PET-OMAD-S (machine-learned potential) run on rhombohedral Al₄CdSb₄Te (R3m) (remark: without LO-TO splitting) finished: highest zone-center phonon frequency = 325 cm-1
PET-OMat-S (machine-learned potential) run on hexagonal C₂Cr₃Ga (P6₃/mmc) (remark: without LO-TO splitting) finished: highest zone-center phonon frequency = 674 cm-1
PBEsol run on Ti6RhPd (Pm-3) (remark: without LO-TO splitting) finished: highest zone-center phonon frequency = 300 cm-1
r2SCAN run on tetragonal BMg₃N₃ (P4/mmm), (100)-plane biaxial strain: -0.75% (remark: without LO-TO splitting) finished: highest zone-center phonon frequency = 1789 cm-1
PBEsol run on monoclinic CrHf₂ (C2/m) (remark: without LO-TO splitting) finished: highest zone-center phonon frequency = 256 cm-1
PET-OMAD-S (machine-learned potential) run on orthorhombic N₂TeZr₂ (Immm) (remark: without LO-TO splitting) finished: highest zone-center phonon frequency = 612 cm-1
PBEsol run on TaNb2MoCo8 (P3m1) (remark: without LO-TO splitting) finished: highest zone-center phonon frequency = 382 cm-1
PET-OMat-S (machine-learned potential) run on trigonal Ni₂PdSn₂ (P3m1) (remark: without LO-TO splitting) finished: highest zone-center phonon frequency = 260 cm-1